Simulation summary

With optB88-vdW//r2SCAN+rVV10, we obtain for the reaction [C8H18O3P]* + HfCl4 → Cl* + [C8H18O3P]HfCl3* at a full inhibitor layer of octylphosphonic acid (bound by OctPO3H2 → PC8H18O3* + ½ H2; 5.4 per nm²) on bare Cu(111) surface (in-plane cell area 1.48 nm²) (remark: not checked against measurements) a ΔE_rxn (separated reactants → adsorbed products) of 1.33 eV.
With rev-vdW-DF2//r2SCAN+rVV10, we obtain for the reaction MoO2Cl2 → MoOCl2* + O* at a full inhibitor layer of (dimethylamino)dimethyl(octyl)silane (bound by SiMe2(nOct)(NMe2) → SiC12H28N* + ½ H2; 2.6 per nm²) on bare Mo(110) surface (in-plane cell area 1.54 nm²) (remark: not checked against measurements; other bonds change too) a ΔE_rxn (separated reactants → adsorbed products) of -3.43 eV.